Simulation summary

When HfNF (Pmn21) is calculated with SevenNet-0 (machine-learned potential), the lowest optical phonon at the zone centre (negative if imaginary) is 88.79 cm⁻¹.
When Hf3Sb (P63/mmc) is calculated with PET-MAD-S 1.6 (machine-learned potential), the lowest optical phonon at the zone centre (negative if imaginary) is -39.08 cm⁻¹.
When BiSbSeTe2 (R3m) is calculated with PET-OMAD-S+D3(BJ) (machine-learned potential), the lowest optical phonon at the zone centre (negative if imaginary) is 57.80 cm⁻¹.
When PdNi2 (P-3m1) is calculated with MEAM (force field), the lowest optical phonon at the zone centre (negative if imaginary) is 105.8 cm⁻¹.
We ran DFT (PBE) on CoPdGeSi (P4mm) and found that its lowest optical phonon at the zone centre (negative if imaginary) is 137.8 cm⁻¹.
When ordered W0.5Mo0.5Ge0.5Si1.5 (Amm2) is calculated with PET-MAD-S 1.6 (machine-learned potential), the lowest optical phonon at the zone centre (negative if imaginary) is 164.8 cm⁻¹.
When Au2Cu5 (C2/m) is calculated with EAM (force field) (remark: doubtful: it relaxed to a cell whose proportions differ from the given one's by over 8%), the lowest optical phonon at the zone centre (negative if imaginary) is 66.44 cm⁻¹.
When ordered Mg0.5Cd0.25Zn0.25O (P3m1) is calculated with MACE-MPA-0+D3(BJ) (machine-learned potential), the lowest optical phonon at the zone centre (negative if imaginary) is 52.09 cm⁻¹.